Q: What does HSE06 hybrid DFT give for Ta5CN4 (space group R-3m) (at 6 GPa)?
A: The volume is 10.5 Å³/atom.

Task: estimate the r2SCAN meta-GGA result for LaBaO2Br (space group I4mm).
Answer: elastic constant C44 -0.49 GPa